[r2SCAN+U] NiMnTeO₆ in No. 102: conduction-band effective mass parallel to the ab plane = 0.49 mₑ, me* along c = 2.7 mₑ